First-principles data

## Co2NiAl(100) surface (space group No. 119), 5.4 Å thick film
HSE results
remark: doubtful: it includes the strain energy of another functional's geometry
surface energy γ: 1.69 J/m^2

## Zr2Pd3NiAl2 (space group P3m1)
EAM (force field) results
lowest zone-centre optic mode frequency (negative when imaginary): 69.94 cm⁻¹

## ordered In0.5Ga0.375Al0.125Sb (space group No. 8), Cd_Ga (site 2 of 3), 1/6 substitution
DFT-LDA results
remark: doubtful: it includes the strain energy of another functional's geometry
substitutional energy: 0.48 eV

## La3Fe2N3P2(100) surface (space group No. 139), 3.8 Å thick film
PET-OMat-S (machine-learned potential) results
surface energy γ: 1.23 J/m^2

## Sc2NiIn2Sn4 (space group Cmmm), (100) surface, 8.5 Å film
r²SCAN+rVV10 results
work function Φ: 4.31 eV

## Ba2SeH2 (space group P-3m1)
GGA-PBEsol results
ΔEf: -1.13 eV per atom

## Ag4HgGe2S7 (space group No. 9)
r²SCAN results
ΔEf: -0.32 eV per atom

## W3Si5C8 (space group No. 6), B_C (site 7 of 8), 1/16 substitution
HSE results
substitutional energy: 0.40 eV

## Sc4GaC2Sb (space group No. 187), neutral V_Sb, 32-atom host supercell
rev-vdW-DF2 results
density of states within about 0.4 eV of the Fermi energy: 0.445 states/eV per atom

## Ga3AlAs4 (space group Pmm2), neutral Al-on-As antisite (next to 2 Al and 2 Ga), 32-atom cell
AM05 results
remark: doubtful: the moment doesn't fit the electron count, so bands are partly filled on this k-mesh
total spin moment ms of the cell: 0.884 Bohr magnetons
maximum local spin moment: 0.261 Bohr magnetons

## Cu7Zn2 (space group No. 189)
MACE-MPA-0 (machine-learned potential) results
mean atomic volume: 12.5 A^3/atom

## MnPt4Zn3 (space group No. 47)
HSE results
incompressibility: 179 GPa

## Cr3GaC2 (space group No. 194), neutral V_C, 48-atom host supercell, chemical potentials taken from the elemental phases
GGA-PBEsol results
formation energy: 0.18 eV

## Ir2Al8Ge (space group No. 12)
r²SCAN results
lattice constant a: 6.929 Å
b: 14.25 Å
unit cell dimension c: 4.702 Å
lattice parameter β (conventional cell): 132.6 degrees

## La3PdZn(110) surface (space group No. 12), 10.4 Å thick film
HSE results
work function Φ: 2.84 eV

## AlSiO3 (space group P-31m)
GGA-PBEsol results
Debye temperature from elastic constants: 795.6 K